amorphous ternary oxide containing indium and gallium in a mole ratio of 2 to 1, O atom (bonded to 2 In and 2 Ga at 1.82 to 2.53 Å), defect-free, melt-quenched sample 6 by LAK on r²SCAN geometries (remark: such values missed their lab check; a learned potential made the glass) -> ¹⁷O quadrupole coupling C_Q (eQV_zz/h) -2.98 MHz
GaF3(01-12) (6-fold coordinated site), ligand transfer F* + TiCl4 → Cl* + TiFCl3, which hands Cl to a top Ga atom (originally bonded to 6 F), surface area of 2.01 nm² per cell by r²SCAN+rVV10 (remark: this method missed its lab check on barriers; a higher saddle may lie on the way; a more strongly bound state lies off this path; the saddle covers only part of the step; the saddle may be that of another motion) -> overall barrier including desorption (largest rise from any state to a later one) 1.41 eV